zircon-type HfO4Si, pair made of an O vacancy and a Hf vacancy, charge 0, atom: O with 1 O at 1.49 Å, 1 Si at 1.71 Å and 1 Hf at 2.37 Å, 2.3 Å from the defect
functional: HSE06 ΔSCF on r²SCAN geometries
remark: such values missed their lab check
O 1s core-level shift (CLS) referenced to the ideal bulk crystal: 2.41 eV

amorphous In-Ga oxide (In:Ga = 1:2), O atom (of those within 4 Å) whose 1s level changes most at an O vacancy holding one H (charge -1; with two electrons trapped on metals)
functional: HSE06 ΔSCF on r²SCAN geometries
remark: not checked against measurements; a learned potential made the glass; without the cell's charged background, about 0.2 eV higher per unit of positive charge; some sites may ionize in a larger cell; some sites aren't minima in HSE06; some sites include a lasting rearrangement of the glass; most sites are probably less stable than at charge +1
O 1s XPS binding energy shift from the oxygen average of the defect-free film, mean of the 8 sites coordinated to 1 In and 2 Ga: -0.10 eV

amorphous In-Ga-Zn oxide (In:Ga:Zn = 5:1:3), O atom (of a hydroxyl; neighbours In at 2.18 Å (which has 5 O), In at 2.20 Å (6 O), Zn at 2.38 Å (5 O); H at 0.998 Å; 1.0 Å from the defect) at interstitial H (charge +1; as a hydroxyl; nearest metals Zn at 2.4 Å, Ga at 2.4 Å, In at 2.4 Å, In at 2.5 Å and Zn at 2.6 Å)
functional: HSE06 ΔSCF on r²SCAN geometries
remark: a learned potential made the glass; without the cell's charged background, about 0.2 eV higher per unit of positive charge
oxygen 1s core-level binding energy minus its mean value in the film without defects: 1.00 eV

hydroxylated monoclinic HfO2(-111), with 2.3 terminal OH and 2.3 bridging OH per nm², O atom (in C6H19N3OTa; bonded to H and Ta, and to Hf of the surface; donating an H bond to O) of the adsorbed product of the step O-Ta(NMe2)4* + H2O → O-Ta(NMe2)3(OH)* + HNMe2 (earlier: Ta(NMe2)5 binds at O-H and loses NMe2 as HNMe2), coverage 0.76 per nm²
functional: PBEsol ΔSCF on r²SCAN+rVV10 geometries
remark: not checked against measurements; the product may have lower forms
O 1s binding energy shift relative to O bonded to 2 H in gas-phase H2O: -3.42 eV

amorphous In-Ga-O with In:Ga = 1:1, O atom (of a hydroxyl; neighbours Ga at 1.87 Å (which has 4 O), In at 2.16 Å (5 O); H at 0.996 Å; 1.0 Å from the defect) at interstitial H (charge +1; as a hydroxyl; nearest metals Ga at 2.3 Å, Ga at 2.5 Å, In at 2.7 Å, In at 2.8 Å and Ga at 3.3 Å)
functional: LAK ΔSCF on r²SCAN geometries
remark: a learned potential made the glass; includes a lasting rearrangement of the glass; without the cell's charged background, about 0.2 eV higher per unit of positive charge
oxygen 1s core-level binding energy minus its mean value in the film without defects: 1.46 eV

clean AlN(10-10), O atom (in C12H10Co2O6; bonded to C; 4.1 Å above the adsorbate-free surface's top heavy atom) of reacted dicobalt hexacarbonyl tert-butylacetylene (rearranged), surface concentration Γ = 0.59 nm⁻²
functional: PBEsol ΔSCF on r²SCAN+rVV10 geometries
remark: not checked against measurements; other products may be lower; less sure, as electrons probably drifted into a level that the hole pulls down
core-level O 1s binding-energy shift (relative to O bonded to C in gaseous CCTBA): -0.75 eV

amorphous 4:2:3 indium-gallium-zinc oxide, O atom (of those within 4 Å) whose 1s level changes most at an O vacancy (charge +2)
functional: HSE06 ΔSCF on r²SCAN geometries
remark: not checked against measurements; a learned potential made the glass; without the cell's charged background, about 0.2 eV higher per unit of positive charge; some sites aren't minima in HSE06; some sites include a lasting rearrangement of the glass
mean O 1s core-level binding-energy shift over 24 sites (relative to the O mean in the defect-free film): 0.46 eV
E_b(O 1s, lowest of 24 sites) − E_b(O 1s, defect-free film mean): -1.03 eV
O 1s chemical shift with respect to the average O 1s binding energy in the defect-free film, highest of 24 sites: 1.54 eV
average O 1s chemical shift for oxygen bonded to 2 In, 1 Ga and 1 Zn (5 sites, relative to the mean oxygen binding energy in the defect-free film): 0.71 eV
mean O 1s core-level binding-energy shift over the 3 sites bonded to 3 In (relative to the O mean in the defect-free film): 0.01 eV

nitrided SiO2/4H-SiC (polar faces), O atom (bonded to 3 Si at 1.75 to 1.76 Å; 4.2 Å from the defect's centre; 3.1 Å into the amorphous SiO2 from the interface at the Si face (0001) of 4H-SiC) at an O vacancy (charge +1; spin moment 1 μB; 5.4 Å into the amorphous SiO2 from the interface at the C face (000-1) of 4H-SiC) in a stack
functional: r²SCAN ΔSCF on HSE06 geometries
remark: atoms' shifts narrowly missed their lab check; one small model of the interface; the mean of any spin-split line; the carrier is trapped on other atoms nearby; not converged with the cell's size
O 1s core-electron binding energy shift (ΔCEBE), zeroed at the interior average of the amorphous SiO2 film without the defect: 1.87 eV

amorphous 1:4:1 indium-gallium-zinc oxide, O atom (neighbours Ga at 1.87 Å (which has 4 O), Ga at 1.94 Å (6 O), Zn at 1.95 Å (4 O), Zn at 2.39 Å (5 O)), quenched structure 8, no defects
functional: r²SCAN ΔSCF
remark: not checked against measurements; a learned potential made the glass
oxygen 1s core-level binding energy minus its mean value in the film without defects: -0.39 eV

sinoite (N2OSi2), Sc-for-Si substitution, charge -1, atom: O with 1 Si at 1.59 Å and 1 Sc at 1.91 Å, 1.9 Å from the defect
functional: PBEsol ΔSCF on r²SCAN geometries
remark: such values missed their lab check
O 1s core-level shift (CLS) referenced to the ideal bulk crystal: -2.17 eV

amorphous 3:1:1 indium-gallium-zinc oxide, O atom (neighbours Ga at 1.86 Å (which has 4 O), In at 2.06 Å (4 O), In at 2.18 Å (6 O)), quenched structure 5, no defects
functional: LAK ΔSCF on r²SCAN geometries
remark: not checked against measurements; a learned potential made the glass
oxygen 1s core-level binding energy minus its mean value in the film without defects: 0.08 eV

o-Hf0.5Zr0.5O2(100) on a-SiO2, O atom (bonded to 2 Si at 1.70 to 1.75 Å, 1 Zr at 2.33 Å and 1 Hf at 2.59 Å; 2.3 Å from the defect's centre; 0.2 Å into the amorphous SiO2 from the interface) at an O vacancy (charge 0; 0.4 Å into the orthorhombic Hf0.5Zr0.5O2 from the interface) in a stack
functional: PBEsol ΔSCF on HSE06 geometries
remark: atoms' shifts narrowly missed their lab check; one small model of the interface; the alloy is an ordered stand-in
defect-induced shift in the O 1s binding energy of the same atom: -0.45 eV
contribution of initial-state effects to the oxygen 1s XPS shift compared with the same atom without the defect: -0.12 eV
core-hole screening contribution to the O 1s shift with respect to the same atom in the absence of the defect: -0.33 eV

amorphous 4:1:1 indium-gallium-zinc oxide, O atom (neighbours Ga at 1.85 Å (which has 4 O), Zn at 1.92 Å (5 O), In at 2.17 Å (6 O)), quenched structure 6, no defects
functional: LAK ΔSCF on r²SCAN geometries
remark: not checked against measurements; a learned potential made the glass
oxygen 1s core-level binding energy minus its mean value in the film without defects: 0.37 eV

amorphous 3:2:1 indium-gallium-zinc oxide, O atom (neighbours Ga at 2.08 Å (which has 4 O), In at 2.09 Å (5 O), In at 2.14 Å (5 O), In at 2.50 Å (6 O); 2.47 Å from the defect) at an O vacancy (charge +2; the missing O was bonded to 1 In, 1 Ga and 1 Zn; nearest metals Ga at 2.2 Å, In at 2.5 Å, Zn at 2.6 Å, In at 3.1 Å and Ga at 3.5 Å)
functional: HSE06 ΔSCF on r²SCAN geometries
remark: not checked against measurements; a learned potential made the glass; without the cell's charged background, about 0.2 eV higher per unit of positive charge
oxygen 1s core-level binding energy minus its mean value in the film without defects: 0.77 eV

hydroxyl-terminated hexagonal La2O3(0001) with a surface OH density of 10.0 nm⁻², surface O atom (bonded to O and 5 La; 3.5 Å below the adsorbate-free surface's top heavy atom) beside reacted F2 (split into 2 × F (on La)), surface concentration Γ = 0.83 nm⁻²
functional: r²SCAN ΔSCF on r²SCAN+rVV10 geometries
remark: its lab check passed, but had no case like this; one of several forms of this termination; the surface is metastable, as it has a lower form; the substrate's O line converged slowly; other products may be lower; a little less sure, as it converged slowly
O 1s relative binding energy (substrate line set to zero): 3.08 eV
final-state term of ΔE_B(O 1s) relative to the substrate peak: 0.43 eV

amorphous-phase Ga2O3, O atom (of a hydroxyl; neighbours Ga at 1.85 Å (which has 4 O), Ga at 1.93 Å (5 O); H at 1.021 Å; 1.02 Å from the defect) at interstitial H (charge +1; as a hydroxyl; nearest metals Ga at 2.3 Å, Ga at 2.3 Å, Ga at 2.5 Å, Ga at 2.5 Å and Ga at 3.1 Å)
functional: LAK ΔSCF on r²SCAN geometries
remark: a learned potential made the glass; without the cell's charged background, about 0.2 eV higher per unit of positive charge
oxygen 1s core-level binding energy minus its mean value in the film without defects: 0.85 eV

Hf0.5Zr0.5O2/SiO2 on Si(001), O atom (bonded to 1 Hf at 2.01 Å and 2 Zr at 2.18 to 2.20 Å; 2.7 Å from the defect's centre; 1.9 Å into the amorphous Hf0.5Zr0.5O2 from the SiO2/Hf0.5Zr0.5O2 interface nearest the channel's lower face) at an O vacancy (charge 0; 2.8 Å into the amorphous Hf0.5Zr0.5O2 from the SiO2/Hf0.5Zr0.5O2 interface nearest the channel's lower face) in a stack
functional: HSE06 ΔSCF
remark: atoms' shifts narrowly missed their lab check; one small model of the interface
defect-induced shift in the O 1s binding energy of the same atom: -0.07 eV

HfO2/SiO2 on Si(001), O atom (bonded to 3 Hf at 2.00 to 2.12 Å; 2.6 Å from the defect's centre; 4.5 Å into the amorphous HfO2 from the SiO2/HfO2 interface nearest the channel's upper face) at an O vacancy (charge +2; 3.5 Å into the amorphous HfO2 from the SiO2/HfO2 interface nearest the channel's upper face) in a stack
functional: HSE06 ΔSCF
remark: atoms' shifts narrowly missed their lab check; one small model of the interface; atoms move off their sites; the defect has rebonded away from its first site; a final state kept from drawing electrons into an empty level; includes this model's interface dipole
ΔE_B(O 1s) relative to the average inside the defect-free amorphous SiO2 on the upper channel surface: -1.38 eV

amorphous Ga-Zn oxide (Ga:Zn = 1:5), O atom (neighbours Zn at 1.88 Å (which has 3 O), Ga at 1.94 Å (4 O), Zn at 2.13 Å (5 O), Zn at 2.15 Å (4 O); 2.12 Å from the defect) at an O vacancy (charge +2; the missing O was bonded to 4 Zn; nearest metals Zn at 1.9 Å, Zn at 2.0 Å, Zn at 2.3 Å, Zn at 2.4 Å and Ga at 2.9 Å)
functional: r²SCAN ΔSCF
remark: not checked against measurements; a learned potential made the glass; without the cell's charged background, about 0.2 eV higher per unit of positive charge
oxygen 1s core-level binding energy minus its mean value in the film without defects: 0.56 eV

Al2O3 on arsenic-terminated (001) In0.5Ga0.5As, added O atom (bonded to 1 H at 0.97 Å, 1 Al at 1.83 Å and 1 As at 2.00 Å; 0.2 Å into the In0.5Ga0.5As from the interface) at an As dangling bond (backed by one Al, one Ga and one In) with added OH (charge 0; 0.6 Å into the In0.5Ga0.5As from the interface) in a stack
functional: r²SCAN ΔSCF on HSE06 geometries
remark: atoms' shifts narrowly missed their lab check; one small model of the interface; the alloy is an ordered stand-in; includes this model's interface dipole
O 1s core-electron binding energy shift (ΔCEBE), zeroed at the interior average of the amorphous Al2O3 film without the defect: 0.15 eV

amorphous SiO2 on an amorphous InGaZnO4 substrate, O atom (bonded to 1 Ga at 1.85 Å, 1 Zn at 1.92 Å and 1 In at 2.12 Å; 2.8 Å from the defect's centre; 4.1 Å into the amorphous InGaZnO4 from the interface) at an O vacancy (charge +2; 2.2 Å into the amorphous InGaZnO4 from the interface) in a stack
functional: HSE06 ΔSCF
remark: atoms' shifts narrowly missed their lab check; one small model of the interface; includes a wider rearrangement of the stack; an unsure alignment; the defect has rebonded away from its first site
defect-induced shift in the O 1s binding energy of the same atom: -0.25 eV